Computed values

compound  symmetry  case  functional  remark  result
PbMg3Ti4O12  R-3  -  r2SCAN  -  mean atomic volume 12 Å³ per atom
ZnB2O4  R-3  (10-10) surface  r2SCAN  -  E_surf 0.8 J/m2
cubic CoIr14Ga16  Fm-3m, No. 225  (331)-oriented surface, ISPIN = 1  r2SCAN  -  E_surf 1.5 J/m2
rhombohedral GaAlF6  R-3, No. 148  (01-12)-oriented surface  r2SCAN  -  valence band maximum below the vacuum level 10.0 eV
monoclinic hafnium pyroarsenate  P2_1, No. 4  -  r2SCAN  -  ΔHf -2.1 eV atom⁻¹
orthorhombic Ta3W  Immm, No. 71  (112)-oriented surface  r2SCAN  -  work function Φ 4.8 eV
Ca4SnSe2S3  P4/nmm  interstitial H  r2SCAN, against HSE06's band edges  -  H⁺ interstitial formation energy at the valence band edge 2.16 eV
rhombohedral KPt4  R-3m, No. 166  -  r2SCAN  with spin-orbit coupling  formation energy with respect to competing phases 56 meV per atom
Th5Pt2In4  Pbam  (100) surface  r2SCAN  -  work function Φ 3.3 eV
LiGeO2F  Pnma  -  r2SCAN+rVV10  -  shear modulus G 98 GPa; Young's modulus E 243 GPa
tetragonal Cs2AuSi  I-42m, No. 121  -  r2SCAN  -  mean atomic volume 48 Å³ per atom
orthorhombic InSbSe3  Pnma, No. 62  -  HSE06+D3  -  ΔHf -0.5 eV atom⁻¹
orthorhombic Ag3PSe4  Pmn2_1, No. 31  -  r2SCAN  -  calculated Eg (direct) 0.97 eV
monoclinic Cd6ZnSb2Te4  C2, No. 5  (11-2)-oriented surface  r2SCAN+rVV10  perhaps lowered by a distortion  E_surf 0.5 J/m2
ThSi  Cmcm  -  r2SCAN  -  shear modulus G 31 GPa; Young's modulus E 85 GPa
LiAgAu2Ti2O6  C2  -  r2SCAN  -  bulk elastic modulus 131 GPa